DFT results

We ran BSE on r²SCAN on PF3 (Pa-3) (element: P) and found that its depth of the P K edge's first peak under the conduction band by the Bethe-Salpeter equation is 6.8 eV and its linear dichroism of the P K edge is 0.00 Mb.